DFT results

α-germanium telluride [R3m] | QSGW | smallest direct gap from quasiparticle self-consistent GW 1.01 eV
orthorhombic lead selenide [Cmcm] | QSGW | smallest direct gap from quasiparticle self-consistent GW 1.69 eV [experiment: PbSe (rocksalt, Fm-3m): smallest direct gap 0.29 eV (300 K, direct)]